Si(111) whose top-layer Si atoms each carry one F, etch step ClF(g) → Cl (on the site's own Si) + F (on the site's own Si), with the surface's Si-Si (the named bond) and Si-F parted (the first reaction of ClF near the Si-Si back bond of (*Si)3SiF), A = 1.15 nm² per surface cell by r2SCAN+rVV10 => fluorine-chlorine distance in the transition-state geometry, for the bond that breaks 1.88 Å, ω_imag at the TS, lower bound on its absolute value 427 1/cm